r2SCAN run on Ni2BaAs4 (Immm, orthorhombic) finished: volume = 21 Å³/atom
r2SCAN run on KHBPO5 (Cc, monoclinic) finished: volume = 12 Å³/atom
PBE run on LaAu (Pnma) finished: density = 9.98 g/cm³, energy above competing phases = -67 meV/atom, cohesive energy = 4.47 eV/atom, states at Fermi level = 0.81 per eV per atom
HSE06 run on TaTlSe3 (C2221, orthorhombic) finished: calculated band gap = 0.0 eV